{"formula": "H-transfer step from adsorbed CH3CH2CH2 to the Ru(10-11) surface, CH3CH2CH2* → CH3CHCH2* + H*", "xc": "r2SCAN+rVV10//rev-vdW-DF2", "remark": "the same calculation in rev-vdW-DF2 missed its lab check", "activation barrier from the adsorbed reactant [eV]": 0.18}